{"compound": "palladium", "system": "(111) face, 20.5 Å thick film", "method": "GGA-PBE", "average nearest-neighbor distance [Å]": 2.784, "slab thickness between the outermost nuclei [Å]": 18.20, "shortest interatomic contact [Å]": 2.782}